| Crystal | Space group | System | Functional | Substitutional energy [eV] |
|---|---|---|---|---|
| Cu2CdGeS2Te2 | Fmm2 | O substituting for S, 1 in 8 | PBEsol | -0.47 |
| rhombohedral Y8GeP3Te4 | R-3m | point defect I_{Te} (site 1 of 2), 1 in 8 | r2SCAN | 1.01 |
| AgIn3P2Se2 | P-4m2 | Tl substituting for In (next to 4 P), 1 in 12 | r2SCAN | 1.06 |
| Cu2CdSiS2Te2 | C2 | As substituting for Te, 1 in 8 | r2SCAN | 0.70 |
| Fe6SnSi | P4/mmm | Sb substituting for Sn, 1 in 4 | MACE-MPA-0 (machine-learned potential) | 0.06 |
| fluorite-type PtSn2 | - | point defect Al_{Sn}, 1 in 16 | PET-OMAD-S (machine-learned potential) | -0.46 |
| CaV3Sb4 | Fmmm | Nb substituting for V (site 1 of 2), 1 in 12 | HSE06 | -0.12 |
| Cu3SbS4 | Pmn21 | Pb substituting for Cu (site 1 of 2), 1 in 12 | PBEsol | 0.39 |